First-principles data

r²SCAN run on YPdTl (space group P-62m) finished: total magnetic moment per atom = 0.0 μB per atom